Crystal & Space group & System & measured & Theory & Remark & Result \\
\hline
Ga4GeSb2Se & No. 82 & - & - & r2SCAN meta-GGA & - & formation enthalpy -0.28 eV per atom \\
potassium lithium telluride (KLiTe) & No. 129 & - & - & derived from AMSET without the carriers' screening of phonons (r2SCAN's bands fitted to HSE06's, with spin-orbit coupling), and from the phonons' Boltzmann equation (r2SCAN+rVV10) & - & p-type zT_max at 600 K with κ_lat extrapolated from 300 K 0.103 \\
scandium indium sulfide (ScInS3) & No. 141 & - & - & r2SCAN meta-GGA & - & ε(0) 13.0 \\
MgGa2SnN4 & I-42m & - & - & r2SCAN meta-GGA & - & lattice thermal conductivity along the a axis at room temperature from the Boltzmann transport equation with r2SCAN 65.85 W/(m·K); BTE-calculated b-direction phonon thermal conductivity κph at room temperature in r2SCAN 65.85 W/(m·K); κL along c at room temperature (r2SCAN-BTE) 67.98 W/(m·K); thermal-conductivity-weighted median phonon mean free path at room temperature from r2SCAN BTE calculations 296.8 nm; average lattice thermal conductivity κL at room temperature without isotope scattering (Boltzmann transport equation, r2SCAN) 73.74 W/(m·K); relative weight of four-phonon processes in the scattering of heat-conducting phonons at room temperature (r2SCAN Boltzmann transport) 2.7 % \\
tantalum gallium carbide (Ta4Ga2C) & No. 55 & - & - & r2SCAN meta-GGA & - & ρ_calc 13.21 g cm⁻³; energy above the convex hull of competing phases 120 meV atom⁻¹; cohesive energy per atom 6.83 eV per atom; density of states at the Fermi level 0.37 per eV per atom \\
bismuth indium sulfide (Bi2In2S5) & No. 164 & - & - & r2SCAN+rVV10 & - & visible light transmission (VLT) at 10 nm film thickness 32 %; plasmonic FOM (−Re ε/Im ε) at 1550 nm 0.00; optical reflectance for 1550 nm light 53 %; reflectance contrast between polarisations at 1550 nm 1 points \\
Li4Ni3Sn3Sb2O16 & Cm & - & - & r2SCAN+U, with HSE06's ε∞ & - & highest phonon frequency at Γ with the non-analytical term correction 775 1/cm \\
CaCo2P2 & I4/mmm & - & - & phonons alone in PBEsol, with the spins held in order, at 300 K & - & phonon-limited electron mean free path at room temperature 8.15 nm; resistivity due to electron-phonon scattering at room temperature 20.28 μΩ-cm \\
magnesium bromide (MgBr2) & No. 164 & temperature: 300 & - & r2SCAN+U+rVV10 & - & c-axis lattice thermal conductivity at room temperature from the Boltzmann transport equation with r2SCAN+U 0.95 W/(m·K) \\
hafnium titanium nitride (Hf2TiN) & No. 194 & - & - & r2SCAN meta-GGA & - & shear modulus 89 GPa; modulus of elasticity in tension 224 GPa \\
Sc2(CN2)3 & No. 167 & - & - & Boltzmann equation in r2SCAN & - & off-diagonal fraction κOD/κL at room temperature (BTE, r2SCAN) 9.68 %; max-to-min anisotropy ratio of the phonon thermal conductivity at room temperature from r²SCAN BTE calculations 1.64; lowest principal lattice thermal conductivity at room temperature from the phonon Boltzmann equation with r2SCAN force constants 4.06 W/(m·K); mean phonon Γ/ω (r2SCAN, 300 K) 2.2 %; orientationally averaged κ_lat at room temperature from r2SCAN 4.94 W/(m·K) \\
scandium aluminum nitride (ScAl3N4) & No. 8 & - & - & r2SCAN meta-GGA & - & ε∞ (r2SCAN) 4.81 \\
Fe3Ir4 & I4/mmm & (107) surface & - & r2SCAN meta-GGA & - & surface energy γ 2.35 J m⁻² \\
Mg2TeSe & No. 160 & - & - & HSEsol & - & computed smallest direct band-gap energy Eg,dir 2.55 eV; computed SOC-corrected band gap 2.26 eV; ρ_calc 3.62 g cm⁻³ \\
cadmium zinc sulfide (CdZn3S4) & No. 215 & - & - & r2SCAN meta-GGA & - & ρ_calc 4.33 g cm⁻³; energy above the convex hull of competing phases 18 meV atom⁻¹; cohesive energy per atom 3.08 eV per atom \\
zirconium molybdenum silicide (ZrMoSi) & No. 62 & - & - & r2SCAN meta-GGA & - & r2SCAN electron-phonon resistivity at room temperature in the lowest-resistivity direction, including any SOC correction 32.86 μΩ-cm \\
niobium telluride (Nb3Te2) & No. 139 & - & - & r2SCAN meta-GGA & - & lowest principal value of ρe-ph at room temperature from the r2SCAN functional 24.40 μΩ-cm; ρ_max/ρ_min over crystal directions in r2SCAN 15.83; electrical resistivity due to phonon scattering at 77 K, calculated with Ziman's formula and the r2SCAN functional 5.85 μΩ-cm; temperature coefficient of the phonon-limited resistivity at room temperature in r2SCAN 0.358 % per K; τ_Drude (300 K, r2SCAN) 8.2 fs; intraband plasma energy at the r2SCAN level 4.10 eV \\
potassium sodium manganese oxide (KNaMnO2) & No. 15 & - & - & r2SCAN+U & - & maximum local magnetic moment 3.92 μ_B; magnetization 0.00 T; ferromagnetic stabilization energy relative to the lowest competing magnetic order -160 meV per magnetic atom \\
magnesium zinc telluride (MgZn3Te4) & No. 121 & - & - & a calculation of effective masses (r2SCAN on HSE06's structure, without spin-orbit coupling) & - & DOS effective mass of electrons mde 0.14 mₑ; valence-band DOS effective mass 1.89 mₑ; mean hole effective mass mh* 0.62 mₑ; closest approach in energy of the next band to the lowest conduction band in the vicinity of the CBM 0.82 eV; minimum directional electron effective mass 0.15 mₑ; m*e along the heaviest axis 0.16 mₑ \\
sodium yttrium oxide (Na5YO4) & No. 61 & (111) slab & - & r2SCAN meta-GGA & - & E_vac − E_VBM 2.43 eV \\
(100) SbSeBr surface & No. 62 & - & - & r2SCAN+rVV10 & - & surface energy γ 0.22 J m⁻² \\
Cd2ZnSe2S & No. 44 & - & - & TASK & - & computed Eg,dir^TASK − Eg,fund^TASK 0.00 eV \\
Tb-Fe-Al compound TbFeAl & No. 38 & - & - & r2SCAN meta-GGA & - & shear modulus 52 GPa; modulus of elasticity in tension 129 GPa \\
ScGaO3 & P63cm & - & - & r2SCAN meta-GGA & - & r2SCAN Boltzmann-transport lattice thermal conductivity κl along the best-conducting direction at room temperature 13.40 W/(m·K) \\
Te4O9 & No. 148 & - & - & r2SCAN+rVV10 & - & lattice thermal conductivity along the a axis at room temperature from the Boltzmann transport equation with r2SCAN 3.39 W/(m·K); BTE-calculated b-direction phonon thermal conductivity κph at room temperature in r2SCAN 3.39 W/(m·K); κL along c at room temperature (r2SCAN-BTE) 1.15 W/(m·K); thermal-conductivity-weighted median phonon mean free path at room temperature from r2SCAN BTE calculations 25.5 nm; average lattice thermal conductivity κL at room temperature without isotope scattering (Boltzmann transport equation, r2SCAN) 2.66 W/(m·K); relative weight of four-phonon processes in the scattering of heat-conducting phonons at room temperature (r2SCAN Boltzmann transport) 13.0 % \\
Zn5Te4Se & No. 156 & - & - & r2SCAN meta-GGA & - & net magnetization 0.00 μB/atom \\
(211) Rb2HgAsI6 surface & No. 225 & - & - & r2SCAN+rVV10 & perhaps lowered by a distortion & surface energy γ 0.16 J m⁻² \\
barium bismuth zinc fluoride (BaBiZnF7) & No. 14 & - & - & r2SCAN meta-GGA & - & ε∞ (r2SCAN) 2.73 \\
B2 CoAl & Pm-3m & double counting: fixed, bands: r2scan, kelvin: 600, wavelength: 5000 & CoAl (Pm-3m): band gap 0 eV (metallic, no gap) & r2SCAN+DMFT at 600 K with a fixed double counting & - & paramagnetic gap from the DMFT optics calculation 0.0 eV; DMFT reflectance at 5000 nm 92 %; absorption coefficient at a wavelength of 5000 nm from dynamical mean-field theory 33.4 per μm; DMFT optical spectral weight below 0.5 eV relative to band theory 88 %; share of incident solar energy absorbed by a flat surface in DMFT 47.7 %; light transmittance τv (metal film, thickness 10 nm, DMFT) 36 % \\
manganese cobalt silicide (Mn2Co3Si) & No. 164 & - & - & r2SCAN meta-GGA & - & K0 227 GPa \\
(103) Ag2HgGeS4 surface & No. 121 & - & - & r2SCAN meta-GGA & - & surface energy γ 0.37 J m⁻² \\
Mn5Ga2Si & I4/mmm & - & - & r2SCAN meta-GGA & - & average volume per atom 12.8 Å^3/atom \\